Computed values

Q: What does DFT (r2SCAN) give for Rb2Ta(IO3)6 [R-3]?
A: The formation energy is -0.85 eV atom⁻¹.

Task: estimate the DFT (r2SCAN) result for CrRh$_{2}$Pt$_{3}$ [Fddd].
Answer: formation energy -0.19 eV atom⁻¹

Q: What does r²SCAN+rVV10 give for C$_{17}$H$_{17}$NO$_{2}$S [P$\bar{1}$]?
A: The formation energy is -0.12 eV atom⁻¹.

Q: What does r²SCAN+U give for Ag2CrF6 [P42/mnm]?
A: The formation energy is -2.06 eV atom⁻¹.

Q: What does r²SCAN+U give for CsNp3O9 [P-1]?
A: The formation energy is -2.92 eV atom⁻¹.

Task: estimate the DFT (r2SCAN) result for TlAgV$_{2}$O$_{6}$ [C2/c].
Answer: formation energy -1.99 eV atom⁻¹

In experiments on Rh2S3 (Pbcn), the formation enthalpy is -262.8 kJ/mol (298 K).
Task: estimate the DFT (r2SCAN) result for Rh$_{2}$S$_{3}$ [R$\bar{3}$].
Answer: formation energy -0.55 eV atom⁻¹

Task: estimate the DFT (r2SCAN) result for EuMoH$_{5}$ [P2$_{1}$/m].
Answer: formation energy -0.33 eV atom⁻¹